DFT (PBEsol) predicts that AlSr$_2$BaO (#123) (remark: without LO-TO splitting) has a highest optical phonon frequency at Γ of 217 cm-1.

PET-OMAD-S (machine-learned potential) gives AlHg$_2$CuSe$_3$S (#8) a modulus of rigidity (Hill average) of 19.38 GPa, a Hill Young's modulus E$_H$ of 52.54 GPa, an ω$_{max}$(Γ) of the simulation cell of 386.8 cm-1, an excess enthalpy over a mechanical mixture of I$\bar{4}$2m CuHg$_2$AlS$_4$ and I$\bar{4}$2m CuHg$_2$AlSe$_4$ of 2.266 meV per atom, a Poisson's ratio (Voigt–Reuss–Hill average) of 0.355 and a polycrystalline longitudinal sound velocity of 3.614 km/s.

DFT (PBEsol) predicts that Al$_3$W$_3$NbTa$_2$Ti$_3$ (#44) (remark: doubtful: differences from other cells or methods may come from unequal k-meshes, smearings or other settings) has an ω$_{max}$(Γ) of the simulation cell of 341.8 cm-1.

PET-OMat-S (machine-learned potential) gives Mg2Zn3S3Te2 (R3m) (+2% uniaxial strain along [1-100], other dimensions held) an energy relative to the unstrained structure of 2.569 meV per atom and a uniaxial tensile stress (negative in compression) of 1.627 GPa.